DFT results

| Compound | Symmetry | System | Method | Surface energy γ [J m-2] |
|---|---|---|---|---|
| Cd₄ZnS₅(010) surface | Imm2 | film 10.2 angstroms in thickness | PET-OMat-S (machine-learned potential) | 0.4 |
| ZnGaAsS(11-20) surface | R3m | film 9.8 angstroms in thickness | DFT (PBEsol) | 0.6 |